Computed values

Crystal & Space group & Case & Functional & IP [eV] \\
\hline
(11-20)-oriented ordered CdS0.75Te0.25 surface & R3m & thickness t = 8.5 Å & HSE06 hybrid DFT & 6.11 \\